Computed values

When Si4CGe3 (space group Amm2) is calculated with LDA, the density of states within about 0.2 eV of the Fermi level is 0.100 states/eV per atom. We ran PBEsol on RbCuMnS2 (space group I-4m2, No. 119) (+1% equibiaxial strain in (100)) and found that its hole mass (harmonic mean over directions) is 1.089 m_e, its largest spin moment on one atom is 3.623 μB, its energy relative to the unstrained cell is 0.931 meV/atom and its mean in-plane stress, positive in tension is 0.836 GPa.